First-principles data

| Formula | Symmetry | Functional | Remark | Highest optical phonon frequency at Γ [cm^-1] |
|---|---|---|---|---|
| NaAlCr2O8 | C2/m | SevenNet-l3i5 (machine-learned potential) | without LO-TO splitting | 1041 |